compound; case; method; remark; ¹⁷⁷Hf HFC principal value A_ii (lowest in magnitude) [MHz]; hafnium-177 hyperfine interaction tensor eigenvalue with the middle absolute value [MHz]; ¹⁷⁷Hf principal hyperfine coupling constant (largest in magnitude) [MHz]
baddeleyite-type HfO2; phosphorus incorporated on the oxygen sublattice, charge 0, spin 1/2, on the O site with 3 Hf at a mean 2.08 Å, about C1 symmetry, nucleus: Hf with 6 O at 2.06 to 2.28 Å and 1 P at 2.45 Å, 2.45 Å from the atom with the most spin; HSE06; "this charge is never the stable one; the isotropic part lacks core polarization"; 67.8; 68.8; 90.3